At the PBEsol level, Pb5SrS6 (No. 12) shows an atomic volume of 25.9 Å³ per atom.
At the HSE06+D3(BJ) level, SOCl2 (No. 11) (at 2 GPa) shows a calculated energy band gap of 4.37 eV.
According to PET-OMat-S+D3(BJ) (machine-learned potential), KSbSe2 (No. 166) (remark: without LO-TO splitting) has a highest phonon wavenumber at q = 0 (without LO–TO splitting) of 185 cm-1.
According to HSE06+D3(BJ), ZrTiTe4 (C2/m) (+1.2% uniaxial strain along [100]) has an atomic volume of 26.4 Å³ per atom.
According to HSE06, AuInSb2 (No. 25) (remark: doubtful: the cells may differ in a second way, such as a distortion that only some of them made, so their differences needn't come from the stated change; without LO-TO splitting) has a highest phonon wavenumber at q = 0 (without LO–TO splitting) of 142 cm-1.
According to PET-OMat-S (machine-learned potential), Hf3ZnAl3Si2 (P-62m) has an E_form of -0.45 eV atom⁻¹.
At the MACE-MPA-0 (machine-learned potential) level, BaSrTiS4 (P21/m) shows an E_form of -1.82 eV atom⁻¹.
At the PET-OMat-S (machine-learned potential) level, AlIn4AsSb4 (No. 160) shows an atomic volume of 33.8 Å³ per atom.
At the HSE06 level, Al2CuAsTe2 (No. 119) shows a min. optical phonon freq. at Γ (imag. as negative) of 57.24 cm-1.
At the rVV10 level, Sn3SSe5 (No. 156) (remark: doubtful: the gap is so narrow that the bands may be inverted) shows a hole eff. mass (directional harmonic avg.) of 0.561 mₑ.
According to PET-MAD-S 1.6 (machine-learned potential), Ag3FrS2 (No. 164) (remark: doubtful: it relaxed to a cell whose proportions differ from the given one's by over 8%) has a bulk modulus of 15 GPa.
According to optB88-vdW, AlCu2Hf (No. 225) (on the lattice of TiCu2Al) has a D(E) averaged from about 0.2 eV below to about 0.2 eV above E_F of 0.282 states/eV per atom and a mean carrier speed at the Fermi energy of 7.993 10⁵ m/s.
According to PET-OMat-S (machine-learned potential), Eu2Pd4AsP3 (Amm2) has an atomic volume of 17.9 Å³ per atom.
At the SCAN+rVV10 level, BiTe2 (No. 2) shows an atomic volume of 33.8 Å³ per atom.
According to HSE06, NbWSi4 (No. 129) has an atomic volume of 13.9 Å³ per atom.
According to r2SCANh, Sn3GeS2Se6 (P3m1) has a calculated energy band gap of 0.74 eV.